Calculated properties

Formula	System	Method	Result
aqueous [Fe(C2H4NO2)(H2O)4]⁺	octahedral, quintet, ligand bound by 1 amine N and 1 carboxyl O; ligand, in any protonation state: glycinate	ωB97M-V/SMD//B3LYP-D4 with no outer waters	Fe–O(carboxy) WBI 0.23; Wiberg bond index between Fe and the amine N of the ligand 0.19; smallest Wiberg bond order among the Fe–OH2 bonds 0.14; max. WBI(Fe–OH2) 0.15
[Fe(C2H5NO2)(OH)(H2O)4]2+ cation in aqueous media	octahedral, sextet, ligand bound by 1 carboxyl O, protonated at amine N; ligand, in any protonation state: glycinate	ωB97M-V/SMD//B3LYP-D4 with no outer waters	Fe–O(carboxy) WBI 0.29; WBI(Fe–OH) 0.68; smallest Wiberg bond order among the Fe–OH2 bonds 0.15; max. WBI(Fe–OH2) 0.24